DFT results

the gas-phase dissociative electron attachment e⁻ + Al2Me6 → AlMe3⁻ + AlMe3 | PBE0-D3(BJ)//ωB97X-D3(BJ) (remark: not checked against measurements) | thermochemical reaction threshold ΔE(0 K) 0.95 eV
gas-phase dissociative electron attachment e⁻ + Te(iPr) → Te + iPr⁻ | ωB97M-V//ωB97X-D3(BJ) (remark: not checked against measurements; a structure keeps a stray imaginary mode) | thermochemical reaction threshold ΔE(0 K) 2.35 eV
the gas-phase dissociative ionization e⁻ + Co(CO)4 → Co(CO)3⁺ + CO + 2 e⁻ | r2SCAN-D4//ωB97X-D3(BJ) (remark: not checked against measurements) | thermochemical reaction threshold ΔE(0 K) 9.37 eV
dissociative electron capture by BF(NH₂) in the gas phase giving BF + NH₂⁻ | B2GP-PLYP-D3(BJ)//ωB97X-D3(BJ) (remark: not checked against measurements) | thermochemical reaction threshold ΔE(0 K) 2.79 eV
gas-phase DEA channel Rh(NH₂)₂ + e⁻ → Rh(NH₂)⁻ + NH₂ | ωB97M-V//ωB97X-D3(BJ) (remark: not checked against measurements; spin-contaminated) | thermochemical reaction threshold ΔE(0 K) 2.08 eV
gas-phase dissociative electron attachment e⁻ + AsH2(SiMe3) → AsH2 + SiMe3⁻ | PBE0-D3(BJ)//ωB97X-D3(BJ) (remark: not checked against measurements) | thermochemical reaction threshold ΔE(0 K) 2.19 eV
the gas-phase dissociative ionization e⁻ + SiPh → Si⁺ + Ph + 2 e⁻ | B2GP-PLYP-D3(BJ)//ωB97X-D3(BJ) (remark: not checked against measurements) | thermochemical reaction threshold ΔE(0 K) 11.60 eV
process e⁻ + COCl₂ → ClCO⁻ + Cl (DEA, gas phase, product anion as loosely associated fragments) | r2SCAN-D4//ωB97X-D3(BJ) (remark: not checked against measurements) | thermochemical reaction threshold ΔE(0 K) 0.27 eV
polar dissociation of an isolated MoHF₄ molecule to MoHF₃⁺ and F⁻ by electron impact | B2GP-PLYP-D3(BJ)//ωB97X-D3(BJ) (remark: not checked against measurements) | thermochemical reaction threshold ΔE(0 K) 9.97 eV
polar dissociation of an isolated MoOCl₄ molecule to MoCl₄⁺ and O⁻ by electron impact | CCSD(T)//ωB97X-D3(BJ) (remark: not checked against measurements; some of this molecule's thresholds have a large triples correction) | thermochemical reaction threshold ΔE(0 K) 12.23 eV
gas-phase dissociative ionization e⁻ + SiF3(dmp) → SiF2(dmp) + F⁺ + 2 e⁻, dmp: 3-dimethylaminopropyl | r2SCAN-D4//ωB97X-D3(BJ) (remark: not checked against measurements) | thermochemical reaction threshold ΔE(0 K) 24.20 eV
gas-phase dissociative ionization e⁻ + WO2(NMe2)2 → WO2(NMe2)⁺ + NMe2 + 2 e⁻ | ωB97M-V//ωB97X-D3(BJ) (remark: not checked against measurements) | thermochemical reaction threshold ΔE(0 K) 12.03 eV
gas-phase ion-pair formation e⁻ + MoCp(allyl)(CO) → MoCp(CO)⁺ + allyl⁻ + e⁻ | PBE0-D3(BJ)//ωB97X-D3(BJ) (remark: not checked against measurements; a ground state's spin is unsure) | thermochemical reaction threshold ΔE(0 K) 9.32 eV
the gas-phase ion-pair formation e⁻ + TaF3(NH2) → TaF3⁺ + NH2⁻ + e⁻ | B2GP-PLYP-D3(BJ)//ωB97X-D3(BJ) (remark: not checked against measurements) | thermochemical reaction threshold ΔE(0 K) 11.26 eV
dissociative electron attachment to gas-phase PtO₃ yielding O⁻ and PtO₂ | B2GP-PLYP-D3(BJ)//ωB97X-D3(BJ) (remark: not checked against measurements) | thermochemical reaction threshold ΔE(0 K) 0.69 eV
e + RuBr₂ → Br + RuBr+ + 2e (dissociative ionization, gas phase) | ωB97M-V//ωB97X-D3(BJ) (remark: not checked against measurements) | thermochemical reaction threshold ΔE(0 K) 11.33 eV
the gas-phase dissociative electron attachment e⁻ + CF3SO3H → CF2SO2OH + F⁻, parent molecule: trifluoromethanesulfonic acid | B2GP-PLYP-D3(BJ)//ωB97X-D3(BJ) (remark: not checked against measurements) | thermochemical reaction threshold ΔE(0 K) 1.77 eV
dissociative electron attachment to gas-phase CHBr₃ yielding H⁻ and CBr₃ | ωB97M-V//ωB97X-D3(BJ) (remark: not checked against measurements) | thermochemical reaction threshold ΔE(0 K) 3.22 eV
dissociative electron attachment to gas-phase RhBr₃ yielding Br⁻ and RhBr₂ | CCSD(T)//ωB97X-D3(BJ) (remark: not checked against measurements; a ground state's spin is unsure) | thermochemical reaction threshold ΔE(0 K) -1.41 eV
the gas-phase dissociative electron attachment e⁻ + In(C5Me5)Me → In(C5Me5)⁻ + CH3 | r2SCAN-D4//ωB97X-D3(BJ) (remark: not checked against measurements) | thermochemical reaction threshold ΔE(0 K) 0.40 eV
gas-phase ion-pair formation e⁻ + AlCpH → AlCp⁺ + H⁻ + e⁻ | CCSD(T)//ωB97X-D3(BJ) (remark: not checked against measurements) | thermochemical reaction threshold ΔE(0 K) 8.05 eV
gas-phase dissociative electron attachment e⁻ + WOF4(NHMe2) → WOF4⁻ + HNMe2 | r2SCAN-D4//ωB97X-D3(BJ) (remark: not checked against measurements) | thermochemical reaction threshold ΔE(0 K) -0.85 eV
polar dissociation of an isolated WF₄Cl molecule to WF₄⁺ and Cl⁻ by electron impact | r2SCAN-D4//ωB97X-D3(BJ) (remark: not checked against measurements) | thermochemical reaction threshold ΔE(0 K) 8.62 eV
gas-phase dissociative ionization e⁻ + Ru(MeCp)2 → Ru(MeCp)⁺ + MeCp + 2 e⁻ | ωB97M-V//ωB97X-D3(BJ) (remark: not checked against measurements) | thermochemical reaction threshold ΔE(0 K) 11.41 eV
gas-phase dissociative electron attachment e⁻ + LaCl2(OMe) → LaCl2 + OCH3⁻ | ωB97M-V//ωB97X-D3(BJ) (remark: not checked against measurements) | thermochemical reaction threshold ΔE(0 K) 3.57 eV
dissociative electron capture by Ti(NH₂) in the gas phase to form Ti⁻ and NH₂ | ωB97M-V//ωB97X-D3(BJ) (remark: not checked against measurements) | thermochemical reaction threshold ΔE(0 K) 3.21 eV
e + AlCl₂(AsH₃) → Cl + AlCl(AsH₃)+ + 2e (dissociative ionization, gas phase) | B2GP-PLYP-D3(BJ)//ωB97X-D3(BJ) (remark: not checked against measurements) | thermochemical reaction threshold ΔE(0 K) 10.91 eV
gas-phase dissociative electron attachment e⁻ + Mo(NtBu)2Me → Mo(NtBu)Me⁻ + NtBu | r2SCAN-D4//ωB97X-D3(BJ) (remark: not checked against measurements) | thermochemical reaction threshold ΔE(0 K) 4.14 eV
e + HfF₂Cl → F + HfFCl+ + 2e (dissociative ionization, gas phase) | B2GP-PLYP-D3(BJ)//ωB97X-D3(BJ) (remark: not checked against measurements) | thermochemical reaction threshold ΔE(0 K) 14.33 eV
gas-phase dissociative electron attachment e⁻ + AlMe(OSiH3) → Al(OSiH3) + CH3⁻ | CCSD(T)//ωB97X-D3(BJ) (remark: not checked against measurements) | thermochemical reaction threshold ΔE(0 K) 1.28 eV
gas-phase ion-pair formation e⁻ + Sn(acac) → Sn⁺ + acac⁻ + e⁻, acac: acetylacetonato | PBE0-D3(BJ)//ωB97X-D3(BJ) (remark: not checked against measurements) | thermochemical reaction threshold ΔE(0 K) 8.01 eV
polar dissociation of an isolated TaHCl₄ molecule to TaCl₄⁺ and H⁻ by electron impact | B2GP-PLYP-D3(BJ)//ωB97X-D3(BJ) (remark: not checked against measurements) | thermochemical reaction threshold ΔE(0 K) 8.96 eV